DFT results

Ni3Ir3ZrHf in No. 47 (2 + 2 superlattice) was studied in r²SCAN, where its density of states within about 0.4 eV of the Fermi level equals 0.761 states/eV per atom.
Ga2Ho in No. 227 was studied in BEEF-vdW (remark: doubtful: the cell isn't fully relaxed), where its density of states within about 0.4 eV of the Fermi level equals 3.403 states/eV per atom, its spin polarisation near the Fermi level equals -85.64 % and its largest spin moment on one atom equals 3.408 μB. Experimentally, Ga2Ho (P6/mmm) has an ordered moment of 9.5 μB (for Ho, 4.2 K).
Sn6TeSe in No. 47 (1 + 1 superlattice) was studied in HSE06 (remark: doubtful), where its density of states within about 0.4 eV of the Fermi level equals 0.345 states/eV per atom.
ScTe in No. 194 was studied in WC, where its density of states within about 0.4 eV of the Fermi level equals 0.693 states/eV per atom.
GaRuSc in No. 74 was studied in HISS, where its density of states within about 0.4 eV of the Fermi level equals 0.430 states/eV per atom.
HgGeBi2 in I-42d was studied in BLYP, where its density of states within about 0.4 eV of the Fermi level equals 0.241 states/eV per atom.
GaAlZnLaGe in No. 99 (1 + 1 superlattice) was studied in LDA, where its density of states within about 0.4 eV of the Fermi level equals 0.455 states/eV per atom.
Within mTASK, InBiAs2 in No. 160 is found to have a density of states within about 0.4 eV of the Fermi level of 0.373 states/eV per atom.
GaAlMg2Y2La2 in No. 99 (1 + 1 superlattice) was studied in GGA-PBEsol, where its density of states within about 0.4 eV of the Fermi level equals 0.799 states/eV per atom.
CoNb2 in No. 140 was studied in r²SCAN+rVV10, where its density of states within about 0.4 eV of the Fermi level equals 0.945 states/eV per atom.
Within r²SCAN, Pd3Pt2Co2Fe in No. 107 (1 + 1 superlattice) is found to have a density of states within about 0.4 eV of the Fermi level of 0.729 states/eV per atom, a spin polarisation near the Fermi level of -47.24 % and a largest spin moment on one atom of 3.245 μB.
Within HSE06, CoFeNbMg in No. 123 (2 + 2 superlattice) is found to have a density of states within about 0.4 eV of the Fermi level of 0.157 states/eV per atom.
TaHfTeSSe2 in No. 6 (1 + 1 superlattice) was studied in LDA, where its density of states within about 0.4 eV of the Fermi level equals 0.456 states/eV per atom.
Within r²SCAN+SOC, Ta6RhSb in Pm-3 (1 + 1 superlattice) is found to have a density of states within about 0.4 eV of the Fermi level of 0.957 states/eV per atom.
HfTaSi in Pnma was studied in SG4, where its density of states within about 0.4 eV of the Fermi level equals 0.546 states/eV per atom.
Within HSEsol, PbBa8GeP2 in No. 123 (2 + 2 superlattice) is found to have a density of states within about 0.4 eV of the Fermi level of 0.465 states/eV per atom.
Within r²SCAN+D3(BJ), PtNbSe3Te in No. 156 is found to have a density of states within about 0.4 eV of the Fermi level of 0.343 states/eV per atom.
TiZrHf4N2 in No. 65 (2 + 2 superlattice) was studied in HSE06, where its density of states within about 0.4 eV of the Fermi level equals 0.403 states/eV per atom.
Within GGA-PBEsol, GaNiFe2 in No. 216 is found to have a density of states within about 0.4 eV of the Fermi level of 0.698 states/eV per atom, a spin polarisation near the Fermi level of -27.18 %, a largest spin moment on one atom of 2.571 μB, a magnetocrystalline anisotropy (positive for an easy axis) of 0.000 meV/atom, a magnetocrystalline anisotropy per volume (positive for an easy axis) of 0.000 MJ/m³ and an orbital moment of the most magnetic element of 0.042 μB.
Within LDA, BiPdRhLaAs in No. 129 is found to have a density of states within about 0.4 eV of the Fermi level of 0.468 states/eV per atom.
Within GGA-PBEsol, Er2B3C2 in No. 65 is found to have a density of states within about 0.4 eV of the Fermi level of 1.348 states/eV per atom, a spin polarisation near the Fermi level of -77.07 % and a largest spin moment on one atom of 2.620 μB.
Within r²SCAN, TaNbCr3Co in P2/c (2 + 2 superlattice) is found to have a density of states within about 0.4 eV of the Fermi level of 0.888 states/eV per atom, a spin polarisation near the Fermi level of -4.71 % and a largest spin moment on one atom of 1.443 μB.
Within GGA-PBEsol, CoFeRu4Sc6 in No. 123 (1 + 1 superlattice) (remark: doubtful) is found to have a density of states within about 0.4 eV of the Fermi level of 0.865 states/eV per atom.
NiCo3 in No. 123 was studied in HSE06, where its density of states within about 0.4 eV of the Fermi level equals 0.413 states/eV per atom, its spin polarisation near the Fermi level equals -54.03 % and its largest spin moment on one atom equals 1.993 μB.